According to r2SCAN on HSE06 geometries, In on Hf's site in monoclinic HfO2 (P21/c) (charge 0, spin 1/2, about C1 symmetry, nucleus: Hf with 7 O at 2.07 to 2.18 Å, 2.07 Å from the atom with the most spin) (remark: a lower, rearranged state exists; the isotropic part lacks core polarization) has an isotropic component of the ¹⁷⁷Hf hyperfine tensor of -20.8 MHz and a dipolar ¹⁷⁷Hf hyperfine coupling constant T (A∥ = a_iso + 2T) of 0.69 MHz.